1. reaction Pt(CH2CHCH2)2* → Pt(CH2CHCH2)* + CH2CHCH2* on Si-terminated PtSi(011) (axes b < a < c) precovered with 5.7 Cl per nm², lateral cell area: 1.58 nm²: rev-vdW-DF2 (remark: the saddle is mainly another motion than the bond's breaking) length of the breaking Pt-C bond in the transition state 3.43 angstrom, TS imaginary mode frequency with a frozen slab (absolute value) 63 cm^-1, net adsorbate charge at the transition state from Bader analysis -1.41 e, zero-point energy contribution to the forward activation barrier -0.05 eV